{"compound": "CuVP₂S₆", "space_group": "C2, monoclinic", "method": "rev-vdW-DF2", "avg. NN distance at the V site (6 neighbors) [Å]": 2.460}
{"compound": "NaV₂S₄", "space_group": "P2/m, monoclinic", "method": "DFT-PBE", "avg. NN distance at the V site (6 neighbors) [Å]": 2.379}
{"compound": "TaVO₅", "space_group": "Pm, monoclinic", "system": "at the lattice parameters of TaNbO₅", "method": "DFT (LDA)", "avg. NN distance at the V site (6 neighbors) [Å]": 1.963}
{"compound": "NaVO₂", "space_group": "C2/m, monoclinic", "method": "DFT-PBEsol", "avg. NN distance at the V site (6 neighbors) [Å]": 2.021}
{"compound": "V2O5", "space_group": "C2/m", "method": "DFT-PBEsol", "avg. NN distance at the V site (6 neighbors) [Å]": 1.969}
{"compound": "AgVS₂", "space_group": "C2/m, monoclinic", "method": "DFT-PBEsol", "avg. NN distance at the V site (6 neighbors) [Å]": 2.324}
{"compound": "VWO5", "space_group": "Cc", "method": "DFT-PBE", "avg. NN distance at the V site (6 neighbors) [Å]": 1.972}
{"compound": "WVN₂", "space_group": "C2/c, monoclinic", "method": "DFT-PBEsol", "avg. NN distance at the V site (6 neighbors) [Å]": 2.107}
{"compound": "HfTi₂VN₄", "space_group": "P2/m, monoclinic", "method": "DFT-PBE", "avg. NN distance at the V site (6 neighbors) [Å]": 2.167}
{"compound": "VMo₃S₆Se₂", "space_group": "Pm, monoclinic", "method": "PBE+D3(BJ)", "avg. NN distance at the V site (6 neighbors) [Å]": 2.383}
{"compound": "VNbO₄", "space_group": "P2₁, monoclinic", "method": "DFT-PBEsol", "avg. NN distance at the V site (6 neighbors) [Å]": 2.035}
{"compound": "HfV₃C₄", "space_group": "C2/m, monoclinic", "method": "DFT-r2SCAN", "avg. NN distance at the V site (6 neighbors) [Å]": 2.117}
{"compound": "ScVCl₈", "space_group": "P2, monoclinic", "method": "PBE+D3(BJ)", "avg. NN distance at the V site (6 neighbors) [Å]": 2.288}
{"compound": "HfV₂C₃", "space_group": "C2/m, monoclinic", "method": "DFT-PBE", "avg. NN distance at the V site (6 neighbors) [Å]": 2.139}
{"compound": "Ta₃VO₁₀", "space_group": "Pm, monoclinic", "method": "DFT-PBEsol", "avg. NN distance at the V site (6 neighbors) [Å]": 1.930}
{"compound": "VTaC2", "space_group": "P2/m", "method": "DFT-PBE", "avg. NN distance at the V site (6 neighbors) [Å]": 2.144}
{"compound": "V₂WTiO₈", "space_group": "Pm, monoclinic", "method": "DFT-PBEsol", "avg. NN distance at the V site (6 neighbors) [Å]": 1.951}
{"compound": "HfVTi2O8", "space_group": "P2", "method": "DFT-PBEsol", "avg. NN distance at the V site (6 neighbors) [Å]": 1.926}
{"compound": "Li2GaVO4", "space_group": "C2/m", "method": "DFT-PBEsol", "avg. NN distance at the V site (6 neighbors) [Å]": 2.014}